DFT results

Compound, System, Method, Remark, z coordinate relative to the highest non-hydrogen atom of the slab without adsorbate [angstrom]
pristine monoclinic HfO₂(001), "Cl atom (bonded to Ta, and to Hf of the surface; Cl-Ta 2.41 Å, Cl-surface Hf 2.79 Å) of intact adsorbed TaCl5, adsorbate coverage of 0.95 per nm²", r2SCAN+rVV10, "the surface is metastable, as it has a lower form; at best metastable, as a reacted form is lower", 1.4